Simulation summary

| Formula | Theory | Remark | Atomic charge of Nb by Bader partitioning, total charge -1 [e] | Shortest F–W bond length, charge state -1 [Å] | Atomic charge of F by Bader partitioning, total charge -1 [e] |
|---|---|---|---|---|---|
| Nb on W's site beside F on S's site in free-standing monolayer 2H-WS2 | hybrid DFT (HSE06) | such sites, shapes and spins missed their lab check | 1.75 | 2.11 | -0.76 |